compound & space group & theory & magnetic moment per atom [μB per atom] \\
\hline
Ir4Co & R-3m & DFT (PBEsol) & 0.32 \\
YMn2GeSi & I4mm & DFT (LDA) & 0.66 \\